Q: What does HSE06 give for In₂Se₃S₂ (Cm)?
A: The ρ is 4.695 g/cm^3, the average nearest-neighbor distance ⟨dNN⟩ is 2.524 Å, the cell length a is 10.41 Å, the b is 6.917 Å, the unit cell dimension c is 7.372 Å and the β angle of the conventional unit cell is 135.0 deg.

Task: estimate the SevenNet-l3i5 (machine-learned potential) result for MoCo₃Si₂ (P4/mmm) (remark: without LO-TO splitting).
Answer: highest-frequency Γ mode without LO–TO splitting 356 cm⁻¹

Task: estimate the PBEsol result for MgSc2Se2S2 (C2).
Answer: lowest ω_opt(Γ) (< 0 if imaginary) 69.32 cm⁻¹, relative permittivity εr (electronic contribution, averaged over directions) 5.313 and orientationally averaged refractive index in the long-wavelength limit 2.305

Q: What does PBEsol give for Au₂SnSb (R3̄m)?
A: The theoretical energy gap is 0.0 eV.

In experiments on BaCu2SnS4 (P31) at ambient pressure, the band gap is 1.9 eV.
Q: What does mTASK give for BaCu₂SnS₄ (I222) (external pressure of 2 GPa)?
A: The theoretical energy gap is 1.5 eV.

Q: What does SCAN+rVV10 give for Sc₃Pt₂Ga (Immm) (under biaxial strain of -1% in the (010) plane)?
A: The D(E) averaged from about 0.2 eV below to about 0.2 eV above EF is 0.521 states/eV per atom.

Task: estimate the PBEsol result for Ti2TaSn (P42/mmc) (+2% biaxial strain in the (001) plane).
Answer: D(E) averaged from about 0.2 eV below to about 0.2 eV above EF 1.647 states/eV per atom, energy relative to the unstrained structure 12.02 meV/atom and mean in-plane stress σ∥ (positive = tensile) 5.111 GPa

Q: What does PET-OMat-S (machine-learned potential) give for Zn2Pt3 (R-3m)?
A: The E_f is -0.2 eV/atom.